Calculations on TaMoS4 (P-6m2) (under -1% of biaxial strain in the (0001) plane) with PBE+D3(BJ) (remark: doubtful) yield a density of states within about 0.4 eV of the Fermi energy of 0.324 states/eV per atom.

With revTPSS, we obtain for monoclinic HfTiSi2 (No. 11) a density of states within about 0.4 eV of the Fermi energy of 0.360 states/eV per atom.

Calculations on substitutional In on the Al site in rhombohedral GaAl (No. 166) (substitution level 1/16) with DFT (PBE) (remark: doubtful) yield a density of states within about 0.4 eV of the Fermi energy of 0.402 states/eV per atom.

With rev-vdW-DF2, we obtain for a neutral Si vacancy (site 1 of 3) in NbSi3C4 (R3m) (32-atom cell) (remark: doubtful: the average over energy may be far from the value at the Fermi level itself, and can even change the other way) a density of states within about 0.4 eV of the Fermi energy of 0.331 states/eV per atom.

With DFT (PBEsol), we obtain for orthorhombic LaTiO3 (Pnma) a density of states within about 0.4 eV of the Fermi energy of 0.428 states/eV per atom.

Calculations on Zn substituting for B in MoB4 (Immm) (1 in 20) with DFT (PBEsol) yield a density of states within about 0.4 eV of the Fermi energy of 0.149 states/eV per atom.

Calculations on orthorhombic ScTi2N3 (No. 71) with TPSS yield a density of states within about 0.4 eV of the Fermi energy of 0.353 states/eV per atom.

With revTPSS, we obtain for trigonal MoReS3Te (No. 156) a density of states within about 0.4 eV of the Fermi energy of 0.316 states/eV per atom.

With DFT (r2SCAN), we obtain for SnSi5Ge5C (Pm) a density of states within about 0.4 eV of the Fermi energy of 0.090 states/eV per atom.

Calculations on a neutral native N interstitial in TiN (simulation box of 32 atoms) with LAK yield a density of states within about 0.4 eV of the Fermi energy of 0.377 states/eV per atom.

With DFT (PBE), we obtain for C15 ZrMo2 (Fd-3m) a density of states within about 0.4 eV of the Fermi energy of 0.619 states/eV per atom.

With DFT (r2SCAN), we obtain for substitutional C on the N site in trigonal In3NAs2 (No. 156) (substitution level 1/4) a density of states within about 0.4 eV of the Fermi energy of 0.142 states/eV per atom.

Calculations on tetragonal TeSe (No. 123) with LDA (VWN) yield a density of states within about 0.4 eV of the Fermi energy of 0.591 states/eV per atom.

Calculations on S substituting for N (site 1 of 3) in HfTi7N4 (Amm2) (1 in 8) with r2SCAN+rVV10 yield a density of states within about 0.4 eV of the Fermi energy of 0.472 states/eV per atom.

Calculations on a neutral W vacancy in beta-WB (simulation box of 28 atoms) with DFT (PBEsol) yield a density of states within about 0.4 eV of the Fermi energy of 0.358 states/eV per atom.

Calculations on orthorhombic Ta2SiGe (No. 47) with DFT (PBEsol) yield a density of states within about 0.4 eV of the Fermi energy of 0.445 states/eV per atom.

Calculations on Au3Ag2Cu7 (P-4m2) with DFT-LDA (remark: doubtful) yield a density of states within about 0.4 eV of the Fermi energy of 0.247 states/eV per atom.

With DFT (r2SCAN), we obtain for substitutional Ga on the Sn site in Zr2CSn MAX phase (doped with 25% gallium) a density of states within about 0.4 eV of the Fermi energy of 0.332 states/eV per atom.

With DFT (PBE), we obtain for substitutional Si on the Ge site in orthorhombic Ni2Ge (doped with 25% silicon) a density of states within about 0.4 eV of the Fermi energy of 0.467 states/eV per atom.

With DFT (r2SCAN), we obtain for substitutional In on the Sn site (site 2 of 2) in monoclinic Ag3Cu3Sn2 (No. 6) (doped with 25% indium) (remark: doubtful) a density of states within about 0.4 eV of the Fermi energy of 0.229 states/eV per atom.

With DFT (PBEsol), we obtain for substitutional Bi on the Sn site in rhombohedral SnSi3C2Ge2 (No. 160) (substitution level 1/4) a density of states within about 0.4 eV of the Fermi energy of 0.193 states/eV per atom.

Calculations on substitutional Hf on the Dy site in cubic DyNiSb (No. 216) (doped with 25% hafnium) with DFT (r2SCAN) yield a density of states within about 0.4 eV of the Fermi energy of 0.512 states/eV per atom, a spin polarisation near the Fermi level of -82.14 %, a net magnetic moment of the simulation cell (spin only) of 14.24 μB and a maximum spin magnetic moment on a single atom of 4.687 μB.

Calculations on substitutional Na on the Ca site (next to 1 Ca, 12 Mg and 3 Sr) in trigonal SrCa3Mg8 (No. 156) (substitution level 1/9) with vdW-DF yield a density of states within about 0.4 eV of the Fermi energy of 0.678 states/eV per atom.

Calculations on a neutral native C interstitial in trigonal Hf2TiC3 (No. 164) (simulation box of 24 atoms) with DFT (r2SCAN) yield a density of states within about 0.4 eV of the Fermi energy of 0.172 states/eV per atom.

With DFT (PBEsol), we obtain for a neutral Ru vacancy in 4H-BaRuO3 (No. 194) (simulation box of 40 atoms) (remark: doubtful) a density of states within about 0.4 eV of the Fermi energy of 0.609 states/eV per atom.

With DFT (r2SCAN), we obtain for neutral Si on the Sn site in trigonal GeSi3C3Sn (No. 156) (simulation box of 32 atoms) a density of states within about 0.4 eV of the Fermi energy of 0.122 states/eV per atom.

With r2SCAN+D3(BJ), we obtain for a neutral Sb vacancy (site 3 of 3) in InSb3Te6 (Cm) (30-atom cell) (remark: doubtful) a density of states within about 0.4 eV of the Fermi energy of 0.374 states/eV per atom.

With SCAN, we obtain for orthorhombic TaW2MoN4 (No. 38) a density of states within about 0.4 eV of the Fermi energy of 0.409 states/eV per atom.

Calculations on a neutral O interstitial in hexagonal ReB2 (No. 194) (simulation box of 54 atoms) with DFT (PBEsol) yield a density of states within about 0.4 eV of the Fermi energy of 0.205 states/eV per atom.

Calculations on Hf substituting for Ti (site 2 of 3) in TaTi3Si4 (Pmmm) (16.7% Hf) with DFT (r2SCAN) yield a density of states within about 0.4 eV of the Fermi energy of 0.513 states/eV per atom.

With DFT (r2SCAN), we obtain for substitutional Zr on the La site in hexagonal LaRu3Si2 (No. 191) (substitution level 1/9) (remark: doubtful: the cells may differ in a second way, such as a distortion that only some of them made, so their differences needn't come from the stated change) a density of states within about 0.4 eV of the Fermi energy of 0.698 states/eV per atom.

Calculations on Zr substituting for Hf in HfN (P63/mmc) (under -3% of biaxial strain in the (0001) plane, 25% Zr) with DFT (PBEsol) yield a density of states within about 0.4 eV of the Fermi energy of 0.272 states/eV per atom.